When a neutral Au-on-Mg antisite (Au_Mg) (site 2 of 5) in In3AuMg12 (space group #123) (32-atom cell) is calculated with r2SCAN, the avg. 1NN radial relaxation around the defect (+ outward, − inward) is -0.083 Å and the maximum displacement of a host atom from its unrelaxed position is 0.138 Å.
We ran PBEsol on S substituting for P in Ca2Ni4PAs3 (space group P-4m2) (1 in 4) and found that its average DOS within approximately ±0.4 eV of the Fermi level is 0.566 states/eV per atom.
We ran optB88-vdW on a sheet of Hf3PtS8 (space group P2/m) (2 layers) and found that its electron affinity (EA) is 5.38 eV.
We ran r²SCAN+D3(BJ)-ATM on Cl-site Te (Te_Cl) (1-fold site) in tetrapotassium decachloro-μ-oxodiruthenate (K4Ru2OCl10) (space group #139) (1 in 20) and found that its theoretical widest gap in the density of states around E_F is 0.555 eV and its theoretical HOMO-LUMO energy gap ΔE_HL is 0.555 eV.